DFT results

* the aqueous cleavage of the Ge-H bond of GeH(GeH3)F-H (a cluster model of germanium) by HF2⁻, 3 further explicit waters, etchant at 1 mol/L, direct path with no adduct: PBE0-D3(BJ)/SMD//B3LYP-D4 (remark: this method missed its lab check; ωB97M-V's barriers for Ge and SiGe are far above those from measured etch rates) free energy of activation ΔG_act (25 °C, max. rise from reactants or any prior minimum) 124.4 kJ mol⁻¹, log10 of the reaction rate per bond in 1/s from the Eyring equation at 25 °C with 1 M etchant -9.0
* a-InGaZnO4 (low density, 5.53 g/cc), O atom (bonded to 1 Ga and 2 Zn; 3.11 Å from the defect) at interstitial H (charge -1; as H on metal; nearest metals Zn at 1.6 Å, Zn at 1.7 Å, In at 2.3 Å, Ga at 3.3 Å and Zn at 3.5 Å): HSE06 on r²SCAN geometries (remark: such values missed their lab check; a learned potential made the glass; usually not the lowest form at this charge) nuclear quadrupole coupling constant C_Q of ¹⁷O 3.86 MHz
* monoclinic Ge2Os (space group C2/m), r2SCAN structure, axes b < c < a: r²SCAN+SOC + Boltzmann transport with a constant mean free path (remark: not checked against measurements; its Fermi surface is small, so slight doping could change this greatly; it has a gap, or nearly one, in some functional, so may be no metal) relative resistivity change in a transverse magnetic field (orbital effect, averaged over three axes, B times mean free path of 100 T nm) 3.0 %, relative resistivity change in a transverse magnetic field (orbital effect, averaged over three axes, B times mean free path of 1000 T nm) 140 %, ordinary (orbital) longitudinal magnetoresistance averaged over three axes at a field–mean-free-path product of 100 T nm 0.68 %, ordinary (orbital) longitudinal magnetoresistance averaged over three axes at a field–mean-free-path product of 1000 T nm 13 %
* diamond cubic Si, complex formed by a substitutional Pt impurity and a substitutional C impurity, charge -1, spin 1/2, about Cs symmetry, nucleus: Si with 3 Si at 2.37 Å and 1 Pt at 2.40 Å, 2.4 Å from the atom with the most spin: PBEsol on HSE06 geometries atomic spin population (Voronoi partitioning) 0.115 electrons